Calculated properties

When calcium yttrium nickel hydride (CaYNi2H6) (Fm-3m) (spin-orbit: if heavy) is calculated with r²SCAN, the 300 K resistivity of 8-nm-wide square nanowires from r2SCAN, corrected for spin-orbit interaction where applicable is 17.0 μΩ-cm.
When MgZr3P4 (Pm-3m) (spin-orbit: if heavy) is calculated with r²SCAN, the 300 K resistivity of 8-nm-wide square nanowires from r2SCAN, corrected for spin-orbit interaction where applicable is 41.6 μΩ-cm.
When scandium ruthenium silicide (Sc2RuSi) (Fm-3m) (spin-orbit: if heavy) is calculated with r²SCAN, the 300 K resistivity of 8-nm-wide square nanowires from r2SCAN, corrected for spin-orbit interaction where applicable is 43.7 μΩ-cm.
We ran r²SCAN on sodium chloride (Na4Cl) (R-3m) (spin-orbit: if heavy) and found that its 300 K resistivity of 8-nm-wide square nanowires from r2SCAN, corrected for spin-orbit interaction where applicable is 20.4 μΩ-cm.
We ran r²SCAN on La3Ni4P4 (Immm) and found that its 300 K resistivity of 8-nm-wide square nanowires from r2SCAN, corrected for spin-orbit interaction where applicable is 93.4 μΩ-cm, its r2SCAN Drude scattering time τ of electrons at room temperature, including any SOC correction is 6.3 fs, its phonon contribution to the electrical resistivity at 77 K (Ziman formula) is 29.56 μΩ-cm, its unscreened free-carrier plasma energy (r2SCAN meta-GGA, any SOC correction included) is 2.38 eV, its (1/ρ)(dρ/dT) of the phonon-limited resistivity at room temperature in r2SCAN with any SOC correction is 0.345 % per K and its maximum-to-minimum directional resistivity ratio from r2SCAN with any spin-orbit coupling correction is 5.32.
We ran r²SCAN on iron cobalt aluminum silicide (Fe5Co5Al6Si4) (I-4) (spin-orbit: if heavy) and found that its 300 K resistivity of 8-nm-wide square nanowires from r2SCAN, corrected for spin-orbit interaction where applicable is 32.7 μΩ-cm.
We ran r²SCAN on zirconium germanide (Zr2Ge) (I4/mcm) (spin-orbit: if heavy) and found that its 300 K resistivity of 8-nm-wide square nanowires from r2SCAN, corrected for spin-orbit interaction where applicable is 17.9 μΩ-cm.
We ran r²SCAN on the La-Zn-Al compound LaZn2Al2 (I4/mmm) (spin-orbit: if heavy) and found that its 300 K resistivity of 8-nm-wide square nanowires from r2SCAN, corrected for spin-orbit interaction where applicable is 33.2 μΩ-cm.
We ran r²SCAN on titanium gallium carbide (Ti5Ga2C3) (R-3m) (spin-orbit: if heavy) and found that its 300 K resistivity of 8-nm-wide square nanowires from r2SCAN, corrected for spin-orbit interaction where applicable is 21.7 μΩ-cm.
When ScMg2AlB8 (P6/mmm) (spin-orbit: if heavy) is calculated with r²SCAN, the 300 K resistivity of 8-nm-wide square nanowires from r2SCAN, corrected for spin-orbit interaction where applicable is 19.1 μΩ-cm.
We ran r²SCAN on niobium germanide (Nb3Ge2) (P4/mbm) and found that its 300 K resistivity of 8-nm-wide square nanowires from r2SCAN, corrected for spin-orbit interaction where applicable is 65.4 μΩ-cm, its r2SCAN Drude scattering time τ of electrons at room temperature, including any SOC correction is 5.5 fs, its ρ_ph(77 K) from Ziman's formula (r2SCAN, with any SOC correction) is 10.24 μΩ-cm, its unscreened free-carrier plasma energy (r2SCAN meta-GGA, any SOC correction included) is 3.70 eV, its (1/ρ)(dρ/dT) of the phonon-limited resistivity at room temperature in r2SCAN with any SOC correction is 0.361 % per K and its electrical resistivity anisotropy ratio (max/min) is 2.53.
We ran r²SCAN on the Nb-Tc-Ga-Al compound NbTcGa2Al8 (P312) (spin-orbit: if heavy) and found that its 300 K resistivity of 8-nm-wide square nanowires from r2SCAN, corrected for spin-orbit interaction where applicable is 45.2 μΩ-cm.
We ran r²SCAN on the Li-Al compound Li5Al4 (P-3m1) (spin-orbit: if heavy) and found that its 300 K resistivity of 8-nm-wide square nanowires from r2SCAN, corrected for spin-orbit interaction where applicable is 29.7 μΩ-cm.
We ran r²SCAN on magnesium zirconium nitride (MgZr2N3) (I4/mmm) (spin-orbit: if heavy) and found that its 300 K resistivity of 8-nm-wide square nanowires from r2SCAN, corrected for spin-orbit interaction where applicable is 30.0 μΩ-cm.
We ran r²SCAN on zirconium niobium beryllium boride (Zr3NbBe2B6) (P6/mmm) (spin-orbit: if heavy) and found that its 300 K resistivity of 8-nm-wide square nanowires from r2SCAN, corrected for spin-orbit interaction where applicable is 28.2 μΩ-cm.
When strontium gallium carbide (SrGaC3) (P6/mmm) (spin-orbit: if heavy) is calculated with r²SCAN, the 300 K resistivity of 8-nm-wide square nanowires from r2SCAN, corrected for spin-orbit interaction where applicable is 24.9 μΩ-cm.